Calculated properties

crystal, symmetry, system, method, remark, result
W impurity at the hcp Ru (11-24)[1-100] symmetric tilt GB, -, "Ru-site substitution, solute areal density 3.1 nm⁻²", r2SCAN + Landauer transport, this method missed its lab check on pure metals' clean boundaries; may not be converged, excess specific resistance relative to the clean boundary 0.008 fΩ m²; ASR (area-specific resistance) 0.751 fΩ m²; average probability of electron reflection 57.0 %; Landauer conductance per unit area 0.7584 ×10¹⁵ S/m²
a-InGaZnO (In:Ga:Zn = 2:1:3), -, "In atom (bonded to 5 O; 3.75 Å from the defect) at an O vacancy holding one H (charge -1; as H on metal; the missing O was bonded to 1 In, 2 Ga and 1 Zn; nearest metals Ga at 1.3 Å, In at 1.7 Å, Zn at 2.7 Å, Ga at 3.1 Å and Zn at 3.3 Å)", LAK on r2SCAN geometries, "such values missed their lab check, which had only other elements; a learned potential made the glass; metals trap two of the electrons, and in HSE06 such forms are almost never as stable as charge +1", ¹¹⁵In nuclear quadrupole coupling constant (C_Q) -166 MHz
"oxygen interstitial defect in a-Ga-Zn-O, Ga/Zn = 5/1", -, "at a site where it rests at charge 0 as a peroxide ion, with O bonded to Ga at 1.94 Å, Ga at 2.27 Å, and O bonded to Ga at 1.92 Å, Zn at 2.25 Å, Ga at 2.32 Å", DD-PBE0, "a learned potential made the glass; not checked against measurements, and a related check on crystals missed; a single hole may be bound too weakly; one site in one model", charge-state transition level (0/-) under the CBM 2.50 eV; charge-state transition level (-/2-) under the CBM 2.38 eV; charge-state transition level (0/-) referenced to the VBM 2.18 eV; charge-state transition level (-/2-) referenced to the VBM 2.30 eV
added Ti atom in a-Cu₅₀Ta₅₀, -, "geometry-optimized from the largest cavities, site average", r2SCAN, not checked against measurements; a learned potential made the glass; some hops end in hardly any well, saddle-point solution energy of the lowest-barrier hop vs. bulk Ti 1.78 eV
a free-standing (110) film of 4 cation layers cut from non-polar orthorhombic (Pbcn) HfO2, -, "indexed on a 4.9 × 5.7 × 5.2 Å cell, with 2 H2O taken up on each face per 39 Å² cell", r2SCAN+rVV10, not checked against measurements, mean d(M–O_3c) at the surface 2.09 angstrom; Bader partial charge averaged over surface oxygen atoms bridging 3 cations -1.33 e; average metal–OH bond length of surface μ_1-OH 1.99 angstrom; average q_Bader of surface OH bound to 1 cation -0.66 e; mean metal–ligand bond length of surface OH species attached to 2 metal centres 2.14 angstrom; mean net Bader charge of OH bridging 2 cations at the surface -0.69 e
NH_ads + O_ads -> OH_ads + N_ads on NbSi₂(10-12) (Si-terminated), -, -, RPBE//rev-vdW-DF2, not checked against measurements; the surface itself rearranges, ΔE of reaction with adsorbates at infinite separation 0.73 eV
gaseous AsCl2(OEt)⁺, -, "doublet, cation of: dichloro(ethoxy)arsine", ωB97X-D3(BJ), the ion is at best metastable, shortest As–Cl bond length (central atom to ligand) 2.074 angstrom; largest As–Cl separation between centre and ligand 2.092 angstrom; distance between the arsenic and oxygen atoms 1.701 angstrom; Cl–As–Cl interatomic angle 110 deg; minimum bond angle θ(Cl–As–O) 104 deg; largest angle subtended at As by Cl and O 110 deg
amorphous TiO2 with 4.1 OH per nm², -, "bis(ethylcyclopentadienyl)ruthenium adsorbed on a full inhibitor layer of aniline (bound by aniline + OH* → C6H6N* + H2O; 2.7 per nm²), less one molecule per cell,, 1.46 nm² cell", transition-state theory on rev-vdW-DF2//r2SCAN+rVV10, not checked against measurements; one patch of a glass that a learned potential made; with estimated vibrations, "Ea(molecular desorption, 250 °C) in the Arrhenius rate law 0.89 eV; base-10 logarithm of the rate constant for desorption of the intact molecule in s⁻¹ at 150 °C 7.6; base-10 logarithm of the rate constant for desorption of the intact molecule in s⁻¹ at 250 °C 9.6; base-10 logarithm of the rate constant for desorption of the intact molecule in s⁻¹ at 350 °C 11.0"
cubic diamond (C), -, "sulfur substitutional (SC), electrically neutral", HSE06 (partly with r2SCAN force constants) + T-matrix and Boltzmann transport, "the same calculation in r2SCAN missed its lab check; from a small supercell, whose images affect the defect strongly; the force constants are rough", defect density threshold for 10% suppression of κph at room temperature 8.7e+17 cm^-3; defect density threshold for 50% suppression of κph at room temperature 1.3e+19 cm^-3
Si2ON2, Cmc21, Cl on N's site, r2SCAN, -, chlorine Bader net charge at a total defect charge of +2 -0.83 e; chlorine Bader net charge at a total defect charge of 0 -0.81 e; chlorine Bader net charge at a total defect charge of -1 -0.75 e; chlorine Bader net charge at a total defect charge of -2 -0.75 e
gas-phase reaction HN(CH3)2 → CH3NHCH2 + H, -, -, a collision-limit estimate on r2SCAN-D4//PBE0-D3(BJ) with Lindemann falloff, not checked against measurements, "log10 of the upper-bound rate coefficient in s⁻¹ (300 °C, 100 Pa N₂ buffer gas) -15.9"
β-Si₃N₄, -, "gold-for-silicon substitution (AuSi), spin state with total moment 1 μB for defect charge -2 and 0 μB for defect charge -3", DD-r2SCAN, -, "generalized coordinate change ΔQ, charge states -2/-3 7.40 amu^½ Å; largest shift in atomic position between the relaxed -2 and -3 charge states 0.50 angstrom"